DFT results

1. lead vanadium oxide (PbVO3) [P2_1/m], (010)-layered antiferromagnetic order: r2SCAN meta-GGA calculated band gap Eg 1.09 eV
2. Ni3Co3Ga2 intermetallic [Pmmm], (001) in-plane biaxial strain of +3.6%: CHGNet 0.3.0 (machine-learned potential) energy difference ΔE with respect to the unstrained lattice 6.087 meV per atom, mean biaxial stress (tension positive) 2.350 GPa
3. Ge3Sn5 [Fmm2]: WC density of states within about 0.2 eV of the Fermi energy 0.085 states/eV per atom
4. CoNi4Al5 intermetallic [P3m1], at p = 2 GPa: HSE06 hybrid DFT magnetization M 0.26 μB/atom